## C2H6 adsorbed on the clean Ir(111) surface, undissociated, 0.98 molecules/nm²
r²SCAN+rVV10 results
deformation energy of the surface: 0.00 eV
deformation energy of the adsorbate: 0.01 eV
interaction energy of the deformed adsorbate and surface: -0.36 eV
nonlocal dispersion term of the adsorption energy: -0.25 eV